Computed values

[PBEsol] Y2CuGa3 (P3m1): phonon-limited (1/ρ)(dρ/dT) at T = 300 K = 0.36 % per K
[r2SCAN] cubic NaH (F-43m): highest piezoelectric coupling k² for thickness-longitudinal vibration = 9.6 %, highest longitudinal piezoelectric charge constant = 16.1 pC/N, maximum longitudinal piezoelectric stress coefficient = 0.44 C m⁻², largest thin-film transverse piezoelectric coefficient e31,f = 0.38 C m⁻², highest longitudinal piezoelectric g constant = 263.7 mV m/N, maximum energy harvesting figure of merit e31,f²/ε = 2.9 GPa